DD-PBE0 on HSE06 geometries gives Ta at the Hf position adjacent to S at the O position in monoclinic hafnium dioxide (charge 0, spin 1/2, on the O site with 3 Hf at a mean 2.08 Å, about C1 symmetry, nucleus: S with 1 Ta at 2.32 Å, 2 Hf at 2.38 to 2.53 Å and 1 O at 2.66 Å, part of the defect, 2.32 Å from the atom with the most spin) (remark: the isotropic part lacks core polarization) an isotropic ³³S hyperfine coupling a of -7.52 MHz and an axial ³³S hyperfine coupling b (A∥ = a + 2b) of 1.25 MHz.